DFT results

interface model of monoclinic HfO2(001) on a-SiO2, Hf atom (bonded to 6 O at 2.02 to 2.24 Å; 2.1 Å from the defect's centre; 4.0 Å into the monoclinic HfO2 from the interface) at an O vacancy (charge -1; spin moment 1 μB; 2.5 Å into the monoclinic HfO2 from the interface) in a stack | r²SCAN ΔSCF on HSE06 geometries (remark: atoms' shifts narrowly missed their lab check; one small model of the interface; the mean of any spin-split line; includes a move of the unpaired electrons, which photoemission may not show; the frozen core made Hf's shifts 21% too large in test molecules) | ΔEB(Hf 4f) relative to the average inside defect-free monoclinic HfO2 -1.61 eV